DFT results

PBEsol run on InAl4N5 (Imm2), neutral N vacancy (next to 3 Al and 1 In), 50-atom cell finished: total spin magnetic moment of the cell = 1 μ_B, maximum local spin moment = 0.064 μ_B
LDA run on CrMn2Si (#225), Co-for-Mn substitution, 1 in 16 finished: electronic density of states near the Fermi level (within about 0.4 eV) = 0.913 states/eV per atom
r2SCAN+D3(BJ)-ATM run on TaW2MoP4 (#156), B-for-P substitution (next to 3 Mo and 3 W), 1 in 16 finished: substitutional energy = 0.80 eV
r²SCAN run on (10-10)-oriented CoGa2Al6 surface (#189), 5.9 Å film finished: work function Φ = 4.43 eV
r2SCAN+SOC run on (0001)-oriented Pt2ZnGe2 surface (#164), 10.3 Å film finished: electronic density of states near the Fermi level (within about 0.2 eV) = 0.218 states/eV per atom
MN15 run on CsMg2Zn2As3 (#115), neutral As on the Mg site, 32-atom cell (remark: doubtful: a hybrid seldom loses a moment, so this one has probably kept a false state from its start) finished: computed largest eigenvalue gap in the neighborhood of the Fermi level = 0.578 eV, computed HOMO-LUMO gap = 0.000 eV, total spin magnetic moment of the cell = 0.000 μ_B, maximum local spin moment = 0.000 μ_B
HSEsol run on (010)-oriented orthorhombic Ti3Sn surface, 15.6 Å film finished: computed electronic band gap = 0.00 eV
r2SCAN+rVV10 run on (010)-oriented Nb3B4 surface (#71), 4.9 Å film finished: work function Φ = 4.49 eV; vs expt.: Nb3B4 (Immm): work function = 3.89 eV (298 K)
HSE06 run on Ba3Al2Sn3 (#11), neutral Sn vacancy (3-fold site), 32-atom cell finished: computed HOMO-LUMO gap = 0.024 eV
M05-2X run on Rb3WO3F3 (#146), P-for-O substitution, 1 in 9 (remark: doubtful) finished: computed largest eigenvalue gap in the neighborhood of the Fermi level = 3.862 eV
RS-DDH run on HfTiNi2Ge2 (#8) finished: computed electronic band gap = 0.72 eV
HSE06 run on tetragonal perovskite KNbO3, S-for-O substitution (next to 2 Nb), 1 in 24 finished: substitutional energy = 4.11 eV
HLE17 run on SrSiO3 (#33) finished: CBM effective mass = 0.55 m0
M06-SX run on MgCd5S4Te2 (#156) finished: computed largest eigenvalue gap in the neighborhood of the Fermi level = 0.783 eV, computed HOMO-LUMO gap = 0.783 eV
r²SCAN run on Co5NiCu10 (#38) finished: formation energy from the elements = 0.14 eV per atom
PBEsol run on Li2AlGaSe4 (#111) finished: mixing enthalpy with respect to P-4m2 LiGaSe2 and P-4m2 LiAlSe2 = 0.953 meV per atom